monoclinic Li2Mg2TlGaO6 in C2 (+1.5% isotropic strain within the (001) plane) was studied in r2SCAN, where its lowest optical phonon at the zone centre (negative if imaginary) equals 121.8 cm⁻¹, its mean electronic relative permittivity equals 4.048 and its long-wavelength refractive index (mean over directions) equals 2.012.
tetragonal Cu4S3O in I-42m (at a pressure of 5 GPa) was studied in PET-MAD-S 1.6 (machine-learned potential), where its lowest optical phonon at the zone centre (negative if imaginary) equals 100.0 cm⁻¹.
Within rigid-ion Morse (force field), cubic CaZrO3 in Pm-3m (constrained to the CaGeO3 lattice) is found to have a lowest optical phonon at the zone centre (negative if imaginary) of -206.6 cm⁻¹.
Within SG4, hexagonal LaPt4Ag in P-6m2 is found to have a lowest optical phonon at the zone centre (negative if imaginary) of 12.37 cm⁻¹.
Within PBEsol, V2CuCS2 in P3m1 is found to have a lowest optical phonon at the zone centre (negative if imaginary) of 98.86 cm⁻¹.
Within PET-MAD-S 1.6 (machine-learned potential), tetragonal In2Al3PAs4 in I-4m2 is found to have a lowest optical phonon at the zone centre (negative if imaginary) of 50.14 cm⁻¹.
Within r2SCAN, tetragonal Li2TlGaTe4 in I-4 (+1% [001] uniaxial strain) is found to have a lowest optical phonon at the zone centre (negative if imaginary) of 40.99 cm⁻¹, a mean electronic relative permittivity of 7.788 and a long-wavelength refractive index (mean over directions) of 2.791.
orthorhombic Si4GeSn3 in Cmm2 was studied in PBEsol, where its lowest optical phonon at the zone centre (negative if imaginary) equals 50.68 cm⁻¹.
triclinic Lu5ScWO12 in P1 (constrained to the YLu5WO12 lattice) was studied in r2SCAN, where its lowest optical phonon at the zone centre (negative if imaginary) equals 79.07 cm⁻¹, its mean electronic relative permittivity equals 4.413 and its long-wavelength refractive index (mean over directions) equals 2.101.
orthorhombic V4Pd in Fmmm was studied in HSE06, where its lowest optical phonon at the zone centre (negative if imaginary) equals 31.90 cm⁻¹.
Rb2TlSbO4 in Imm2 was studied in MACE-MPA-0 (machine-learned potential), where its lowest optical phonon at the zone centre (negative if imaginary) equals -69.26 cm⁻¹.
Ga3GeCN3 in Pm was studied in r2SCAN+D3(BJ)-ATM, where its lowest optical phonon at the zone centre (negative if imaginary) equals 143.1 cm⁻¹, its mean electronic relative permittivity equals 5.892 and its long-wavelength refractive index (mean over directions) equals 2.427.